rock-salt InP (space group Fm-3m), Si substituting for In, 1 in 16 / r2SCAN meta-GGA / DOS within ~0.4 eV of EF: 0.441 states/eV per atom
Hf4NiAl (space group P4/mcc), V_{Ni}⁰ center, calculated in a cell of 24 atoms / r2SCAN meta-GGA / DOS within ~0.4 eV of EF: 1.102 states/eV per atom